Simulation summary

Q: What does PET-OMAD-S (machine-learned potential) give for Mg2Cd2TeSe3 (space group Cm)?
A: The transverse sound velocity v$_{t}$ of the polycrystalline aggregate is 1.657 km/s and the Θ$_{D}$ (elastic) is 181.7 K.

Q: What does PET-OMat-S (machine-learned potential) give for Sc4SiPS2 (space group Cccm)?
A: The transverse sound velocity v$_{t}$ of the polycrystalline aggregate is 4.219 km/s and the Θ$_{D}$ (elastic) is 524.0 K.